Computed values

We ran B3LYP-D4/C-PCM with no outer waters on [Zn(C2H2N3)(C2H3N3)(H2O)4]⁺(aq) (octahedral, singlet, ligand bound by 2 ring N, protonated at ring N; ligand, in any protonation state: 1,2,4-triazole) and found that its shortest bond length from Zn to the ligand's ring N is 2.054 Å, its longest bond length from Zn to the ligand's ring N is 2.122 Å, its shortest bond length from Zn to water is 2.184 Å and its longest bond length from Zn to water is 2.197 Å.